Q: What does RPBE//rev-vdW-DF2 give for Rh(CH₂CHCH₂)(CO)₂* + O* -> Rh(CO)₂* + CH₂CH(CH₂)O* on Rh (211) (remark: this method puts whole depositions too far uphill)?
A: The reaction energy (each species adsorbed separately) is 1.04 eV.

Q: What does r²SCAN give for an In atom (with a share of the trapped electrons; neighbours O at 2.18, 2.32 and 2.46 Å; nearest metal Zn at 3.08 Å; 2.35 Å from the defect) at an O vacancy holding two H (charge 0; as one H on metal and a hydroxyl; the missing O was bonded to 3 In; nearest metals In at 2.0 Å, In at 2.1 Å, In at 2.3 Å, Zn at 3.0 Å and Zn at 3.2 Å) in InGaZnO₄ in the amorphous state (remark: such values missed their lab check, which had only other elements; a learned potential made the glass; it may ionize in a larger cell; includes a lasting rearrangement of the glass)?
A: The quadrupole coupling C_Q of ¹¹⁵In is -300 MHz and the field-gradient asymmetry η is 0.47.

Q: What does RPBE ΔSCF on r2SCAN+rVV10 geometries give for a surface W atom (bonded to 10 W, and to O of the adsorbate; 0.1 Å above the adsorbate-free surface's top heavy atom) beside reacted W(CO)6 (split into C5O5W (on W) and CO (on W)) on pristine tungsten (110) substrate (coverage 0.88 × 10¹⁴ cm⁻²) (remark: its lab check passed, but had no case like this; other products may be lower)?
A: The core-level W 4f7/2 binding energy (from the Fermi level, calibrated to one measured line) is 31.39 eV and the core-level W 4f7/2 binding-energy shift (relative to the substrate's own line) is 0.00 eV.

Task: estimate the LDA on rescaled PBEsol geometries result for the step along [-12-10] (that of faces tilted towards (0001)) on the (10-11) surface of Ru (P6₃/mmc) (one-layer step derived from non-reconstructed vicinal (101̄2), 6.0 Å terraces capped by a narrowly spaced plane pair, second most energetically favorable edge termination at the PBEsol level, its lowest-coordination site being Ru with 7 nearest neighbors) (remark: such dipoles came out smaller than the few measured ones).
Answer: step dipole moment per period (positive if it lowers the work function) 0.188 D

Q: What does GGA-PBEsol give for P42/nmc tetragonal ZrO₂ containing 6.25% titanium on the metal sites (epitaxially strained to the (111) plane of the polar phase at +3% biaxial strain, in its own lowest-energy orientation, single Zr₃₀Ti₂O₆₄ SQS) (remark: the same calculation in r2SCAN+rVV10 missed its lab check; the tetragonal cell is distorted, and is tetragonal only on average)?
A: The mean static permittivity (at fixed strain) is 47.3, the static permittivity normal to the film (at fixed strain, with its fourfold axis at about 55° to the film's normal) is 30.6, the lowest principal static permittivity (at fixed strain) is 20.0, the middle principal static permittivity (at fixed strain) is 36.8 and the highest principal static permittivity (at fixed strain) is 85.1.

Task: estimate the harmonic transition-state theory on RPBE//rev-vdW-DF2 result for H atom transfer from adsorbed CH₃C(CH₂)N to the Si-terminated Mo₃Si(110) surface, leaving CH₃C(CH)N*.
Answer: log10 of the forward rate constant in s⁻¹ (200 °C) 3.8, log10 of the forward rate constant in s⁻¹ (300 °C) 5.4, log10 of the forward rate constant in s⁻¹ (400 °C) 6.5 and log10 of the backward rate constant in s⁻¹ (300 °C, per site at unit coverages) 6.7

Q: What does harmonic transition-state theory on RPBE//rev-vdW-DF2 give for *CH₃C(CH₂)OH → *CH₂C(CH₂)OH + *H over Ni(111)?
A: The log10 of the forward rate constant in s⁻¹ (200 °C) is 4.8, the log10 of the forward rate constant in s⁻¹ (300 °C) is 6.2, the log10 of the forward rate constant in s⁻¹ (400 °C) is 7.2, the log10 of the backward rate constant in s⁻¹ (300 °C, per site at unit coverages) is 6.1 and the log10 of the reaction probability per collision from the gas (300 °C) is -11.9.

Q: What does ωB97M-V//ωB97X-D3(BJ) give for the gas-phase dissociative ionization e⁻ + Zr(OEt) → Zr⁺ + OEt + 2 e⁻ (remark: not checked against measurements; an atom's spin-orbit lowering may be too small; a structure keeps a stray imaginary mode)?
A: The thermochemical threshold energy at 0 K is 11.27 eV.

Q: What does r2SCAN+rVV10//rev-vdW-DF2 give for the reaction Mo((CH3)3CN)2Cl2* + Al(CH3)2* → Mo((CH3)3CN)2Cl* + Al(CH3)2Cl* on Mo(110) (remark: the same calculation in rev-vdW-DF2 missed its lab check; a lower path, on which other bonds change too, may exist; the barrier may be far too high, as the path may not begin at the reactant's lowest pose; further bonds break past the saddle)?
A: The activation barrier from the separately adsorbed reactants is 0.68 eV.

Task: estimate the r2SCAN-D4//ωB97X-D3(BJ) result for vapor-phase CH₂=CF splitting into neutral C₂HF and H fragments (parent molecule: 1-fluorovinyl radical) (remark: not checked against measurements).
Answer: bond dissociation energy at 0 K 2.46 eV

Q: What does r²SCAN give for Hf₀.₅Zr₀.₅O₂ in the polar orthorhombic Pca2_1 structure with Y replacing 3.12% and Sc replacing 3.12% of the cations, charge-balanced by vacancies on 1.56% of the O sites (no applied stress, random alloy modelled by one Hf₁₅Zr₁₅YScO₆₃ SQS, single-domain, axis convention: 1 the longest axis, 3 parallel to P on the fluorite-referenced branch) (remark: not checked against measurements)?
A: The piezoelectric constant d33 is -1.5 pm/V, the piezoelectric constant d31 is -3.1 pm/V, the piezoelectric constant d32 is -2.1 pm/V, the piezoelectric constant d15 is -3.0 pm/V, the piezoelectric constant d24 is 7.9 pm/V and the piezoelectric constant d33,f of a clamped film (along c) is -3.08 pm/V.

Q: What does HSE give for Si on N's site in wurtzite AlN (P63mc) (net spin 0 μB at charge +5 and 1 μB at charge +4, in a metastable form at charge +4) (remark: the same atoms are lower as another defect; it has rearranged away from the named sites; one charge is never the lowest (negative U); an unsure charge correction; other motions may carry the capture; the carrier changes its orbital on the way; one vibration describes it poorly; such barriers missed their lab check, and real ones can be far lower)?
A: The Marcus capture barrier (electron capture at charge +5) is 0.44 eV.

Q: What does PBEsol (partly with r2SCAN force constants) + T-matrix and Boltzmann transport give for an Au_C center in 4H-CSi (polytype 4H, site C_h, q = +1, N_def = 1E20 cm^-3, carrier scattering excluded, direction-averaged) (remark: the same calculation in r2SCAN missed its lab check on dopants that give free carriers; the defect's scattering is probably a little low; from a small supercell, whose images affect the defect strongly)?
A: The lattice thermal conductivity at 300 K (free paths limited by boundaries to 20 nm) is 21.6 W/(m K), the lattice thermal conductivity at 300 K (free paths limited by boundaries to 100 nm) is 40.1 W/(m K) and the lattice thermal conductivity at 300 K (free paths limited by boundaries to 1000 nm) is 56.7 W/(m K).

Task: estimate the r²SCAN result for a-InGaZnO (In:Ga:Zn = 5:1:6) with one O atom replaced by N (mean over sites, Fermi level at the conduction band minimum, against ½N₂ and ½O₂) (remark: a learned potential made the glass; not checked against measurements, and a related check on crystals missed; a single hole may be bound too weakly).
Answer: formation energy (charge 0) 4.58 eV

Task: estimate the DD-r2SCAN result for a Fe_Al center in sapphire (Al₂O₃) (spin state with total moment 4 μB for defect charge -1 and 3 μB for defect charge -2).
Answer: transition level above valence band (-1/-2) 8.92 eV and transition level below conduction band (-1/-2) 1.23 eV

Q: What does r²SCAN give for a regular O atom near the interface of amorphous SiO2 on amorphous InGaZnO4 (5.6 Å into the amorphous SiO2 from interface 2, total charge +1, reaction: among the atoms of O-H, a step that breaks O-H and forms O-H) (remark: one path at one site in one model; a more direct path may be much lower; the end is hardly a minimum; not checked against measurements)?
A: The reverse barrier is 0.03 eV.

Q: What does transition-state theory on rev-vdW-DF2//r2SCAN+rVV10 give for tricarbonyl(cycloheptatriene)molybdenum adsorbed on a full inhibitor layer of acetylacetone (enol) (bound by Hacac + NH2* → C5H7O2* + NH3; 3.4 per nm²) on amorphous Si3N4 with 4.3 NH2 and 4.3 NH per nm² (1.16 nm² cell, gas at 10 Pa) (remark: not checked against measurements; one patch of a glass that a learned potential made; the slab has a lower form; with estimated vibrations)?
A: The log10 of the equilibrium fractional coverage by the intact molecule, ignoring reactions (250 °C) is -9.3.

Q: What does binary-encounter-Bethe (BEB) theory on Hartree-Fock orbitals with an ωB97M-V threshold give for gaseous BH(CO) (name: carbonylhydridoboron) (remark: not checked against measurements)?
A: The total electron-impact ionization cross section at 70 eV is 4.98 Å², the total electron-impact ionization cross section at 100 eV is 4.93 Å², the total electron-impact ionization cross section at 200 eV is 4.02 Å², the total electron-impact ionization cross section at 500 eV is 2.42 Å² and the total electron-impact ionization cross section at 1000 eV is 1.48 Å².

Task: estimate the PBEsol + Boltzmann transport with a constant relaxation time result for Be₅Sc (P6/mmm) (r2SCAN lattice parameters and atomic positions) (remark: the same calculation in r2SCAN missed its lab check on Hall coefficients for a constant mean free path).
Answer: ordinary weak-field Hall coefficient at 295 K (negative if electron-like) (field along a) 1.99 ×10⁻¹⁰ m³/C, ordinary weak-field Hall coefficient at 295 K (negative if electron-like) (field along c) 0.995 ×10⁻¹⁰ m³/C and ordinary weak-field Hall coefficient at 295 K (negative if electron-like) (averaged over directions) 1.66 ×10⁻¹⁰ m³/C

Q: What does r2SCAN+rVV10 give for the etch step (*Si)GeH2Cl + HF(g) → *SiH + GeH2ClF(g) (HF breaking the last Ge-Si back bond) on Si(111):H (1 H per top Si) (1.15 nm² surface cell)?
A: The zero-point correction to the activation barrier (from the adsorbed state) is -0.11 eV, the zero-point correction to the transition-state energy (relative to the separated reactants) is -0.06 eV, the zero-point correction to the adsorption energy before reaction is 0.05 eV and the zero-point correction to the reaction energy (from the separated reactants to the separated products) is 0.01 eV.

Task: estimate the transition-state theory on HSE06-D3(BJ)//r2SCAN+rVV10 result for the reaction O-H* + Ru(cymene)(chd) → O-Ru(chd)(cymene·H)* (Ru(cymene)(chd) = (1,3-cyclohexadiene)(p-cymene)ruthenium) at a full inhibitor layer of bis(dimethylamino)dimethylsilane (bound by SiMe2(NMe2)2 + H* → SiC4H12N* + C2H7N; 0.7 per nm²) on amorphous SiO₂ with a methylated surface, used as a model of SiOCH, having 2.8 Si-CH₃ and 1.4 OH per square nanometer (1.45 nm² surface unit cell, gas-phase pressure of 10 Pa) (remark: not checked against measurements; an unconfirmed saddle; one patch of a glass that a learned potential made; the slab may have a lower form; with estimated vibrations).
Answer: log10 of the rate constant of the reaction from the adsorbed state in s⁻¹ (250 °C) -7.2

Q: What does r2SCAN+rVV10 give for the reaction C=C + H2O → C(OH)-CH of one molecule with one C=C bond in a-C:H (36 at.% H, C₉₆H₅₄) (at one 1.35 Å bond picked for a low transition state, with the attacked C bonded to 3 C, and the double bond's other C to 3 C at angles of 109° and 115° to the bond) (remark: barely checked against measurements; the glass is a bond-switching model; probably about 0.2 eV too low, to judge by coupled cluster on molecules)?
A: The transition-state energy (relative to the free gas and the empty glass) is 1.64 eV and the activation barrier (from the molecule's lowest state beside the bond) is 1.87 eV.

Task: estimate the HSE result for the Si_In-Oᵢ associate in bixbyite In₂O₃ (Ia3̄) (charge 0, spin 1/2, on the In site with 6 O at a mean 2.19 Å, about C1 symmetry, nucleus: In with 7 O at 2.09 to 2.47 Å, 2.09 Å from the atom with the most spin) (remark: this charge is never the stable one).
Answer: quadrupole coupling eQVzz/h of ¹¹⁵In 211 MHz, field-gradient asymmetry η 0.46, net spin on the atom (in its Voronoi cell) -0.006 electrons, net s spin on the atom (in its PAW sphere) -0.004 electrons, net p spin on the atom (in its PAW sphere) -0.005 electrons and net d spin on the atom (in its PAW sphere) -0.001 electrons

Task: estimate the HSE06//r2SCAN+rVV10 result for a reconstruction of the F-bearing fluorinated (1̄11) facet of m-ZrO₂, after HF adsorption (0.8 molecules nm⁻²) (1.33 nm² surface cell) (remark: a rebuilt layer, which a real surface needn't reach).
Answer: highest occupied level of the slab's upper half (relative to vacuum) -10.43 eV and lowest unoccupied level of the slab's upper half (relative to vacuum) -4.19 eV

Q: What does r2SCAN+rVV10//rev-vdW-DF2 give for the reaction PF2* → PF* + F* on Al-terminated RuAl(100) (remark: not checked against measurements)?
A: The reaction energy (each species adsorbed separately) is -1.49 eV.

Task: estimate the r²SCAN result for interstitial H in amorphous In-Ga-Zn oxide (In:Ga:Zn = 4:1:1) (174-atom sample no. 4) (remark: a learned potential made the glass; not checked against measurements; the RPA puts such levels lower in energy).
Answer: transition level below conduction band (+1/-1, between each charge's most stable site, counting only the hydride at -1) -1.30 eV

Q: What does r2SCAN+rVV10 give for an unsupported (001) thin film of β-phase (C2/m) Ga₂O₃ with a thickness of 5 cation layers (bare slab, Miller indices for a 12.2 × 3.0 × 5.8 Å cell) (remark: not checked against measurements)?
A: The surface energy (mean of both faces) is 1.80 J/m2, the energy relative to the bulk β (C2/m) phase is 418.9 meV per cation and the magnitude of the difference between its faces' vacuum levels is 0.15 eV.

Task: estimate the PBE0-D3(BJ) on r2SCAN+rVV10 geometries result for the reaction La-O + NH3 → La-NH2 + H-O of one molecule with one La-O bond in LaAlO₃ in the amorphous state (for cleavage of one typical La–O bond of length 2.59 Å, La center bound to 7 O, departing O bound to 1 Al and 3 La, angles at O of 92°, 99° and 102° to the bond) (remark: the same calculation in r2SCAN+rVV10 missed its lab check on reaction energies; a learned potential made the glass; other bonds change too; the search is unsure in glasses with a metal).
Answer: reaction energy (from the free gas and the empty glass, negative if favourable) 1.29 eV

Task: estimate the GGA-PBEsol result for Ti on Au's site next to a vacancy of Au in Au (Fm-3m) (in the lowest form on its migration path) (remark: this method missed its lab check).
Answer: lowest principal value of the elastic dipole (positive if it expands the crystal) -9.6 eV, middle principal value of the elastic dipole (positive if it expands the crystal) -9.3 eV and highest principal value of the elastic dipole (positive if it expands the crystal) -9.3 eV

Q: What does PBEsol + Boltzmann transport with a constant mean free path give for La₂Zn₁₇ (R3̄m) (r2SCAN lattice parameters and atomic positions) (remark: not checked against measurements)?
A: The transverse orbital magnetoresistance Δρ/ρ (averaged over three axes, with field times mean free path at 100 T nm) is 4.1 %, the transverse orbital magnetoresistance Δρ/ρ (averaged over three axes, with field times mean free path at 1000 T nm) is 100 %, the longitudinal orbital magnetoresistance Δρ/ρ (averaged over three axes, with field times mean free path at 100 T nm) is 2.2 % and the longitudinal orbital magnetoresistance Δρ/ρ (averaged over three axes, with field times mean free path at 1000 T nm) is 28 %.

Task: estimate the ωB97M-V//r2SCAN+rVV10 result for the reaction Hf* + 4 F* + HI(g) → Hf vacancy + HfF3I(g) + HF(g) at a top Hf atom (originally bonded to 6 F) on HfF₄ (amorphous) (1.39 nm² surface cell) (remark: r2SCAN+rVV10 missed its lab check on which materials etch; one site of one small amorphous model).
Answer: overall reaction energy per atom removed 3.37 eV

Q: What does rev-vdW-DF2//PBE0-D3(BJ) give for the gas-phase reaction MoO2F2 → MoO2F + F?
A: The reaction enthalpy at 298 K is 587.5 kJ/mol.